a bilayer of WSSe (S-W-Se from the bottom) on WSSe (Se-W-S from the bottom) sliding from AbA BcB to AbA CaC stacking (under a vertical pressure of 2 GPa, sites lettered from the bottom, anions in capitals) was studied in optB86b-vdW (remark: the same calculation in r2SCAN+rVV10 missed its lab check; sensitive to the choice of valence shells), where its shear DW width (FK model) equals 3.13 nm.